Calculated properties

CH3CH2I(ads) → CH2CH2I(ads) + H(ads) on Ru(0001) at a C2H5 precoverage of 4.9 nm⁻², 1.02 nm² of surface per periodic cell by harmonic transition-state theory on rev-vdW-DF2 (remark: this method missed its lab check on clean surfaces' barriers; the layer has a lower arrangement that the search missed; the barrier may be too high, as the path starts above the reactants' lowest state; the search may have missed a lower arrangement of the layer; any barrier to entering the layer is left out) => log10 of the reactive sticking coefficient at 300 °C, neglecting site blocking by the layer -5.9
decomposition of surface-bound Si2H6 to surface-bound SiH3SiH2 and H on Mo(321) with 7.2 coadsorbed Cl atoms per nm², 1.11 nm² of surface per periodic cell by harmonic transition-state theory on r2SCAN+rVV10//rev-vdW-DF2 (remark: the same calculation in rev-vdW-DF2 missed its lab check on clean surfaces' barriers; the layer rearranges into a higher form than its reference, and a lower one may exist) => log10 of the reactive sticking coefficient at 300 °C, neglecting site blocking by the layer 0.0
Rh(acac)(CO)2* → Rh(CH3C(O)CHC(CH2)O)(CO)2* + H* on Rh(211) with an Al precoverage of 5.6 per nm², 1.78 nm² cell, acac: acetylacetonate by harmonic transition-state theory on RPBE//rev-vdW-DF2 (remark: may be too fast, as any rise to the separated fragments isn't counted) => log10 of the reactive sticking coefficient at 300 °C 0.0
Ir(CH2CHCH2)(CO)3* → Ir(CO)3* + CH2CHCH2* on NH/Ir(111) (NH precoverage = 5.6 nm⁻²), 1.61 nm² of surface per periodic cell by harmonic transition-state theory on rev-vdW-DF2 (remark: this method missed its lab check on clean surfaces' barriers; the layer has a lower arrangement that the search missed; the barrier may be far too high, as the path may not begin at the reactant's lowest pose; the layer rearranges into a higher form than its reference, and a lower one may exist; the search may have missed a lower arrangement of the layer; the barrier may be far too high, as the top wasn't joined to the reactant; no saddle, as the path falls straight to the products; may be too fast, as any rise to the separated fragments isn't counted) => log10 of the reactive sticking coefficient at 300 °C, neglecting site blocking by the layer 0.0
reaction SiH3N(CH3)2* → N(CH3)2* + SiH3* on Si-terminated Mo3Si(110) precovered with 3.7 N(CH3)2 per nm², 1.35 nm² of surface per periodic cell by harmonic transition-state theory on optB88-vdW//rev-vdW-DF2 (remark: the same calculation in rev-vdW-DF2 missed its lab check on clean surfaces' barriers; the layer rearranges into a higher form than its reference, and a lower one may exist; the search may have missed a lower arrangement of the layer; any barrier to entering the layer is left out; may be too fast, as any rise to the separated fragments isn't counted) => log10 of the reactive sticking coefficient at 300 °C, neglecting site blocking by the layer -7.9